Computed values

formula & symmetry & theory & remark & result \\
\hline
LaNi$_{2}$Si & R-3m, #166 & DFT-r2SCAN & not checked against measurements & open Fermi surface sheets as a percentage of total Fermi surface area 78 %; closed hole pocket share of the Fermi surface area 22 % \\
cubic rhodium monosilicide & P2$_{1}$3, #198 & DFT-r2SCAN & not checked against measurements & closed hole pocket share of the Fermi surface area 51 %; fraction of the total Fermi surface area in closed electron pockets 48 % \\